Calculated properties

We ran HSE06@PBE on a sheet of HfPt₂SSe₅ (uniaxial ε = -1% along the shortest lattice translation) and found that its theoretical electronic band gap is 1.4 eV.

We ran SevenNet-0 (machine-learned potential) on hexagonal Ir₂Si (P6₃/mmc, hexagonal) and found that its cell volume per atom is 14 Å^3/atom.